- aluminum tantalum niobium oxide Al2TaNbO8 (space group Cm, #8), V_O⁰ center (site 2 of 8), 36-atom simulation cell, with respect to the elemental phases: HSE defect formation energy 6.19 eV
- barium strontium nickel hydride BaSrNiH4 (space group Cmcm, #63): vdW-DF3-opt2 energy of mixing from Sr2NiH4 and Ba2NiH4 in the I4/mmm structure 8.248 meV/atom
- tialite (Al2TiO5), Ru_Ti center, Ru doping level: 16.7%: HSE theoretical widest gap near the Fermi level 2.252 eV, theoretical gap between filled and empty levels 2.252 eV, net spin moment of the cell 2 μB
- potassium lead oxide K2PbO3 (space group Cmc21, #36): HISS theoretical widest gap near the Fermi level 3.377 eV, theoretical gap between filled and empty levels 3.377 eV
- iridium nickel oxide IrNiO4 (space group P2/c, #13), (001) surface plane, t_film = 10.0 Å: DFT-LDA (remark: doubtful) work function 6.02 eV
- Mg-Rh-Ag compound Mg4RhAg (space group P4/mmm, #123), Cu_Ag center, sublattice concentration 1/4: GGA-PBEsol (remark: doubtful) substitution energy 0.40 eV
- titanium tantalum vanadium germanide TiTaV2Ge2 (space group P4mm, #99), Pb_Ta center, sublattice concentration 1/4: r2SCAN+SOC substitution energy 4.39 eV
- magnesium zinc oxide Mg3Zn5O8 (space group Fmm2, #42), Au_Mg center (site 2 of 2), sublattice concentration 1/6: r2SCAN+D3(BJ) lattice constant a 6.964 Å, lattice constant b 8.613 Å, lattice constant c 12.09 Å, mean distance from the doped site to its 5 nearest neighbours 2.227 Å, change in volume per atom 2.458 %
- LaCN2F (110) (space group P21/m, #11), t_film = 6.3 Å: rev-vdW-DF2 (remark: doubtful: it includes the strain energy of another functional's geometry) surface energy 0.71 J/m²
- Ta-Nb-Mo compound TaNb2Mo5 (space group I4/mmm, #139), Hf_Nb center, sublattice concentration 1/8: DFT-LDA density of states within about 0.4 eV of the Fermi level 0.619 states/eV per atom
- Ba-Rh-Sn compound BaRh2Sn (space group P63/mmc, #194): PET-OMAD-S (machine-learned potential) volume 24.2 Å³ per atom
- lutetium copper oxide LuCuO3 (space group Pnma, #62), (100) surface plane, t_film = 6.1 Å: r2SCAN+D3(BJ)-ATM electron affinity 5.80 eV